Formula & Symmetry & Theory & Result & observed \\
\hline
orthorhombic SnTe & #62 & r2SCAN+rVV10 & b-axis hole effective mass 0.17 m_0; m*_h,∥c 0.19 m_0; a-axis hole effective mass 0.94 m_0 & SnTe (Fm-3m): hole mass 0.07 m_e \\
CsRbPb2Sb2 & P3m1 & r2SCAN+rVV10 & hole eff. mass (ab plane) 0.41 m_0; m*_h,∥c 0.31 m_0 & - \\
C12H26N2O10 & P-1 & r2SCAN+rVV10 & m*_h (18° off [011]) 26 m_0 & - \\
K2SeBr2Cl4 & I4/mmm & r2SCAN+rVV10 & hole eff. mass (ab plane) 2.8 m_0; m*_h,∥c 0.72 m_0 & - \\
triclinic Sr2Ru3O10 & #2 & r²SCAN & valence-band hole effective mass at an angle of 3° to c 1.4 m_0; hole effective mass at 3° from the a axis 3.3 m_0 & - \\
tetragonal AgCdInF6 & #102 & r²SCAN & hole eff. mass (ab plane) 3.3 m_0 & - \\
KGaCl3 & P21/c & r2SCAN+rVV10 & hole effective mass at 9° from the a axis 7.7 m_0; effective hole mass along a direction tilted 9° from the normal to the a–b plane 11 m_0; b-axis hole effective mass 16 m_0 & - \\
monoclinic Ba(C2H2O4)(C2O4)·2H2O & #15 & r2SCAN+rVV10 & b-axis hole effective mass 12 m_0; hole effective mass at 11° from the a axis 14 m_0; effective hole mass along a direction tilted 11° from the normal to the a–b plane 28 m_0 & - \\
KVBr4 & P-1 & r2SCAN+U+rVV10 & hole effective mass at 3° from the a axis 1.6 m_0; effective hole mass along a direction tilted 5° from the normal to the a–b plane 3.8 m_0; effective mass of holes at 18° to the b-axis 9.3 m_0 & - \\
monoclinic C16H11NOS & #9 & r2SCAN+rVV10 & m*_h,∥c 6.4 m_0; b-axis hole effective mass 8.7 m_0 & - \\
Rb3KLi2Bi2 & P3m1 & r2SCAN+rVV10 & hole eff. mass (ab plane) 1.0 m_0; m*_h,∥c 4.2 m_0 & - \\
triclinic Li2Ag4P6O18·2H2O & #2 & r²SCAN & valence-band hole effective mass at an angle of 16° to c 6.5 m_0; effective mass of holes at 21° to the ac-plane normal 16 m_0 & - \\
Cs4PdP2Se8 & P21/c & r2SCAN+rVV10 & hole effective mass at 9° from the a axis 1.0 m_0; effective hole mass along a direction tilted 9° from the normal to the a–b plane 5.3 m_0; b-axis hole effective mass 5.7 m_0 & - \\
triclinic C3H9IN6O & #2 & r2SCAN+rVV10 & m*_h (6° off [11−1]) 16 m_0; hole effective mass at 26° from the a axis 49 m_0 & - \\
KLi2PbF8 & P-1 & r²SCAN & hole effective mass at 7° from the a axis 12 m_0; m*_h (3° off [01−1]) 43 m_0 & - \\
umbite (K2ZrSi3O9·H2O) & - & r²SCAN & a-axis hole effective mass 4.4 m_0; b-axis hole effective mass 20 m_0; m*_h,∥c 43 m_0 & - \\
orthorhombic SbAsTe3 & #62 & r2SCAN+rVV10 & a-axis hole effective mass 0.12 m_0; b-axis hole effective mass 0.36 m_0; m*_h,∥c 0.37 m_0 & - \\
triclinic C9H11Cu2N15 & #2 & r2SCAN+rVV10 & m*_h (21° off [1−1−1]) 3.2 m_0; m*_h (18° off [101]) 5.0 m_0; effective mass of holes at 22° to the b-axis 23 m_0 & - \\
orthorhombic Ag3B6O10I & #62 & r²SCAN & b-axis hole effective mass 1.3 m_0; a-axis hole effective mass 10 m_0; m*_h,∥c 14 m_0 & - \\
triclinic C12H16N6NiO2S2 & #2 & r2SCAN+rVV10 & m*_h (6° off [11−1]) 3.4 m_0; m*_h (5° off [1−10]) 13 m_0; m*_h (9° off [101]) 17 m_0 & - \\
K2MgPuSe4 & P2/m & r2SCAN+rVV10 & hole effective mass at 8° from the a axis 1.1 m_0; effective hole mass along a direction tilted 8° from the normal to the a–b plane 8.5 m_0; b-axis hole effective mass 40 m_0 & - \\
AgNbCl6 & C2/m & r2SCAN+rVV10 & m_h* along [101] 0.71 m_0; b-axis hole effective mass 3.5 m_0; m*_h (2° off [10−1]) 23 m_0 & - \\
KNa3Al4Se6 & C2/m & r2SCAN+rVV10 & effective mass of holes along c* 0.26 m_0; a-axis hole effective mass 2.6 m_0; b-axis hole effective mass 3.0 m_0 & - \\
monoclinic K2Na2Sm4Nb2O13 & #15 & r²SCAN & b-axis hole effective mass 1.3 m_0; m*_h,∥c 14 m_0 & - \\
tetragonal Li2HfZrO2N2 & #123 & r²SCAN & hole eff. mass (ab plane) 0.25 m_0; m*_h,∥c 0.93 m_0 & - \\
triclinic Bi4O7 & #2 & r²SCAN & hole effective mass at 11° from the a axis 1.9 m_0; effective mass of holes at 20° to the b-axis 3.9 m_0; effective hole mass along a direction tilted 18° from the normal to the a–b plane 6.6 m_0 & - \\
tetragonal ErBi2O4I & #123 & r²SCAN & hole eff. mass (ab plane) 0.49 m_0 & - \\
triclinic Lu5GaS9 & #2 & r²SCAN & effective mass of holes at 9° to the ac-plane normal 0.48 m_0; m*_h (16° off [101]) 1.5 m_0; m*_h (3° off [10−1]) 2.2 m_0 & - \\
BSe & Fmm2 & r2SCAN+rVV10 & b-axis hole effective mass 0.26 m_0; a-axis hole effective mass 1.7 m_0; m*_h,∥c 2.2 m_0 & - \\
tetragonal GeO2 & #119 & r²SCAN & hole eff. mass (ab plane) 10 m_0; m*_h,∥c 12 m_0 & - \\
monoclinic K2LaPrO4 & #10 & r²SCAN & hole effective mass at 2° from the a axis 1.0 m_0; b-axis hole effective mass 1.8 m_0; effective hole mass along a direction tilted 2° from the normal to the a–b plane 6.4 m_0 & - \\
trigonal BaCu2S2 & #164 & r²SCAN & hole eff. mass (ab plane) 0.65 m_0; m*_h,∥c 1.4 m_0 & - \\